RPBE//r2SCAN+rVV10 predicts that the reaction O-H* + AlMe2Cl → O-AlMe2* + HCl (first ligand exchange) on α-cristobalite SiO2(101) at a hydroxyl coverage of 4.9 nm⁻² (one OH per silanol Si) (simulation box cross-sectional area: 1.63 nm2) (remark: r2SCAN+rVV10 missed its lab check on barriers) has an activation barrier (largest rise from a minimum to a saddle) of 0.78 eV, a transition-state energy (relative to the separated reactants) of 0.27 eV, a reverse barrier (from an intermediate) of 0.57 eV and an overall barrier (largest rise from any state to a later one, desorption included) of 0.78 eV.